LAK on r²SCAN geometries predicts that an O atom (bonded to 2 In and 1 Zn at 1.99 to 2.12 Å) in amorphous In-Zn oxide (In:Zn = 1:1) (defect-free, quenched sample 1) (remark: such values missed their lab check; a learned potential made the glass; the sign means little, as η is near 1) has a ¹⁷O quadrupolar coupling constant C_Q of -3.27 MHz.

r2SCAN predicts that substitutional S on the As site at the As-core 30° Shockley partial in GaAs [F4̄3m, cubic] (Burgers vector 1/6⟨112⟩, line along ⟨110⟩, glide plane (111), core structure: glide set, with its core atoms paired along the line, one defect per 16.0 Å of line) (remark: this method missed its lab check in Si; includes the potential of a charged line, which depends on the cell) has a binding energy to the dislocation (positive = attractive) at a Fermi level 0.1 eV above the VBM of 0.16 eV and a binding energy to the dislocation (positive = attractive) at a Fermi level 0.65 eV above the VBM of 1.26 eV.